Calculated properties

La2GeS (105) (I4_1/amd) / r²SCAN / work function: 2.99 eV